First-principles data

r2SCAN+U+rVV10 run on tetragonal Rb₃Mn₂I₂Br₅ [I4/mmm, #139] finished: electron density-of-states effective mass = 0.48 m_0, effective density of states in the conduction band at 300 K = 8.4e+18 cm^-3, spacing of the two lowest conduction bands in the spin channel of the CBM = 0.11 eV, hole effective mass mp* = 2.6 m_0, hole density-of-states effective mass = 3.8 m_0, Nv at 300 K = 1.8e+20 cm^-3
r²SCAN run on orthorhombic CaNH [Pnma, #62] finished: conduction-band effective mass along c = 0.31 m_0, effective mass of electrons along the crystallographic b axis = 0.38 m_0, conduction-band effective mass along a = 0.50 m_0
r²SCAN run on monoclinic ZrSiP₂ [Pm, #6] finished: elastic stiffness constant C44 = 81.9 GPa, elastic stiffness constant C55 = 90.1 GPa, elastic stiffness constant C66 = 112 GPa, elastic stiffness constant C15 = -11.9 GPa, elastic stiffness constant C25 = -7.6 GPa, elastic stiffness constant C35 = -17.0 GPa
r2SCAN+rVV10 run on triclinic C₁₀H₇F₂N₃O [P-1, #2] finished: hole effective mass along [100] = 1.1 m_0, hole eff. mass (13° from c) = 34 m_0, hole effective mass at 9° from the normal to the ac plane = 37 m_0
r2SCAN+U run on orthorhombic TlCu₄F₇ [Immm, #71] finished: spontaneous magnetization = 0.15 T, spin polarization ratio at the Fermi level = -100 %
r²SCAN run on KPdZrF7 [Pnna] finished: conduction-band effective mass along c = 17 m_0
r²SCAN run on orthorhombic RbVO(SO₄)₂ [P2₁2₁2₁, #19] finished: bulk modulus B0 = 28 GPa
r²SCAN run on orthorhombic LaNi₄Pt [Cmmm, #65] finished: distance between nearest nickel atoms = 2.42 Å, minimum nickel–platinum bond distance d_min = 2.58 Å, minimum lanthanum–nickel bond distance d_min = 2.88 Å